Al(Hf)-W(Hf) in m-hafnium oxide (charge 0, spin 1/2, about C1 symmetry, nucleus: W with 7 O at 1.93 to 2.20 Å, part of the defect and with the most spin) was studied in HSE06 hybrid DFT (remark: transition-metal guests' couplings missed their lab check; much of the isotropic part may be the PAW potential's error; the PAW potential made test molecules' isotropic parts too large; the orbital term is left out, and may be large; the isotropic part lacks core polarization; in a test radical the isotropic part was over 25% off the all-electron value), where its isotropic ¹⁸³W hyperfine coupling a equals -177 MHz.